DFT results

* PtNiSi (P3m1, #156), [1-100] axis strained uniaxially by +2.4%: DFT-r2SCAN atomic volume 13.5 Å³/atom